| Compound | Functional | Remark | Result |
|---|---|---|---|
| gas-phase dissociation MoCp2(OH) → MoCp2 + OH | B2GP-PLYP-D3(BJ)//ωB97X-D3(BJ) | not checked against measurements | bond dissociation energy at 0 K 3.23 eV |
| peroxide defect formed by hole self-trapping (charge state +2) in amorphous In-Ga-Zn-O (In:Ga:Zn = 5:1:6) | DD-PBE0 | a learned potential made the glass; not checked against measurements, and a related check on crystals missed | standard deviation of the (+2/0) charge transition level across sites at the top of the valence band 0.13 eV; SD of ε(+2/0) − E_VBM over sites at the valence band top 0.11 eV |